{"formula": "β-Si3N4", "sg": "P63/m", "case": "Ge on Si's site next to a vacancy of N, on the N site with 3 Si neighbours at a mean 1.74 Å, net spin 1 μB at charge -2 and 0 μB at charge -3, in a metastable form at charge -3", "xc": "HSE06", "remark": "such values missed their lab check", "0 K emission peak width (FWHM) for capture of a VBM hole by the -3 charge state [eV]": 0.56}
{"formula": "diamond cubic Si", "sg": "Fd-3m", "case": "V_{Si}–V_{Si} complex, total magnetic moment 1 μB for q = +1 and 0 μB for q = 0", "xc": "DD-r2SCAN", "remark": "may be a broken-symmetry spin state; such values missed their lab check", "0 K emission peak width (FWHM) for capture of a CBM electron by the +1 charge state [eV]": 0.09, "0 K emission peak width (FWHM) for capture of a VBM hole by the 0 charge state [eV]": 0.07}
{"formula": "4H-SiC", "case": "V_{C}–Cl_{C} complex, hh configuration (hexagonal C site + hexagonal C site), total magnetic moment 1 μB for q = 0 and 0 μB for q = -1", "xc": "HSE06", "remark": "such values missed their lab check", "0 K emission peak width (FWHM) for capture of a VBM hole by the -1 charge state [eV]": 0.48}
{"formula": "diamond-cubic Ge", "sg": "Fd-3m", "case": "Ir_{Ge}, total magnetic moment 0 μB for q = +1 and 1 μB for q = 0", "xc": "DD-r2SCAN", "remark": "such values missed their lab check", "0 K emission peak width (FWHM) for capture of a CBM electron by the +1 charge state [eV]": 0.02, "0 K emission peak width (FWHM) for capture of a VBM hole by the 0 charge state [eV]": 0.07}
{"formula": "rutile TiO2", "case": "Ag_{Ti}, total magnetic moment 1 μB for q = -2 and 0 μB for q = -3", "xc": "HSE06", "remark": "depends on the cell's size; such values missed their lab check", "0 K emission peak width (FWHM) for capture of a CBM electron by the -2 charge state [eV]": 0.50}
{"formula": "wurtzite AlN", "sg": "P63mc", "case": "C on N's site, net spin 1 μB at charge +4 and 0 μB at charge +3", "xc": "HISS", "remark": "it has rearranged away from the named sites; one charge is never the lowest (negative U); an unsure charge correction; such values missed their lab check", "0 K emission peak width (FWHM) for capture of a CBM electron by the +4 charge state [eV]": 0.58}
{"formula": "monoclinic HfO2", "case": "S_{O}, at the O site with 3 Hf neighbors (average distance 2.08 Å), spin moment 1 μB in the +1 charge state and 0 μB in the 0 charge state", "xc": "DD-r2SCAN", "remark": "it has rearranged away from the named sites; one charge is never the lowest (negative U); the host also self-traps holes; such values missed their lab check", "0 K emission peak width (FWHM) for capture of a VBM hole by the 0 charge state [eV]": 0.45}
{"formula": "alpha-Al2O3", "sg": "R-3c", "case": "Ru on Al's site, net spin 3 μB at charge +2 and 2 μB at charge +1", "xc": "HISS", "remark": "such values missed their lab check", "0 K emission peak width (FWHM) for capture of a CBM electron by the +2 charge state [eV]": 0.74}
{"formula": "quartz (SiO2)", "sg": "P3221", "case": "N_{i}, total magnetic moment 0 μB for q = +1 and 1 μB for q = 0", "xc": "r²SCAN", "remark": "such values missed their lab check", "0 K emission peak width (FWHM) for capture of a CBM electron by the +1 charge state [eV]": 0.76}
{"formula": "β-Ga2O3", "sg": "C2/m", "case": "Fe on Ga's site, on the Ga site with 6 O neighbours at a mean 2.00 Å, net spin 4 μB at charge +1 and 5 μB at charge 0", "xc": "DD-r2SCAN", "remark": "the spin is unsure; such values missed their lab check", "0 K emission peak width (FWHM) for capture of a CBM electron by the +1 charge state [eV]": 0.60}
{"formula": "ZB GaAs", "case": "Ti_{Ga}, total magnetic moment 1 μB for q = 0 and 2 μB for q = -1", "xc": "DD-r2SCAN", "remark": "such values missed their lab check", "0 K emission peak width (FWHM) for capture of a CBM electron by the 0 charge state [eV]": 0.10, "0 K emission peak width (FWHM) for capture of a VBM hole by the -1 charge state [eV]": 0.10}
{"formula": "HfZrO4", "sg": "Pc", "case": "Pt_{Hf}, total magnetization (μB): 1 for q = -1, 0 for q = -2, metastable minimum for q = -1", "xc": "r²SCAN", "remark": "such values missed their lab check", "0 K emission peak width (FWHM) for capture of a CBM electron by the -1 charge state [eV]": 0.54}
{"formula": "zinc-blende SiGe", "case": "Hg_{Si}, alloy with ordered site occupancy, spin-only moment 3 μ_B at charge state +1, 2 μ_B at charge state 0", "xc": "HSE06", "remark": "the spin is unsure; such values missed their lab check", "0 K emission peak width (FWHM) for capture of a CBM electron by the +1 charge state [eV]": 0.06}
{"formula": "α-GaN", "case": "V_{Ga}–Mn_{Ga} complex, total magnetic moment 1 μB for q = +2 and 2 μB for q = +1", "xc": "DD-r2SCAN", "remark": "the spin is unsure; may be a broken-symmetry spin state; such values missed their lab check", "0 K emission peak width (FWHM) for capture of a CBM electron by the +2 charge state [eV]": 0.39}
{"formula": "InGaZnO4", "sg": "P2/m", "case": "Mn_{Ga}, ordered cations, spin moment of 3 μB in the +1 charge state and 4 μB in the 0 charge state", "xc": "DD-r2SCAN", "remark": "such values missed their lab check", "0 K emission peak width (FWHM) for capture of a CBM electron by the +1 charge state [eV]": 0.58}
{"formula": "C", "sg": "Fd-3m", "case": "Mo on C's site, net spin 1 μB at charge +1 and 2 μB at charge 0", "xc": "HISS", "remark": "such values missed their lab check", "0 K emission peak width (FWHM) for capture of a CBM electron by the +1 charge state [eV]": 0.23, "0 K emission peak width (FWHM) for capture of a VBM hole by the 0 charge state [eV]": 0.15}
{"formula": "monoclinic ZrO2", "sg": "P21/c", "case": "Te_{O}, at the O site with 3 Zr neighbors (average distance 2.09 Å), spin moment 0 μB in the 0 charge state and 1 μB in the -1 charge state", "xc": "HSE06", "remark": "the host also self-traps holes; such values missed their lab check", "0 K emission peak width (FWHM) for capture of a VBM hole by the -1 charge state [eV]": 0.51}